crystal & space group & system & functional & cell volume per atom [Å³ per atom] \\
\hline
RuCu3Si3 & P2_1/m & - & r2SCAN & 13.2 \\
Mn2FeGa7N10 & P-4m2 & - & PBEsol & 10.8 \\
Ni6CoMn8O23F & P1 & - & HSE06 & 9.4 \\
SrLa2MnO6 & P2_1/c & - & r2SCAN+U & 13.7 \\
Ag2OF & P21/c & - & r2SCAN & 14.1 \\
SrRu2Si & Pnma & - & r2SCAN & 18.4 \\
AgTaSb2Te6 & P-3 & - & r2SCAN+rVV10 & 30.4 \\
Li3Mn4CuP4 & P4/nmm & - & r2SCAN & 15.9 \\
Ir3BSb & P-1 & - & r2SCAN+rVV10 & 15.5 \\
ScSbSe2 & Pnma & no spin & r2SCAN+rVV10 & 28.1 \\
Ag3RuCl6 & P2_1/c & - & r2SCAN+rVV10 & 20.8 \\
Bi2VO4 & P-1 & - & r2SCAN+U+rVV10 & 16.2 \\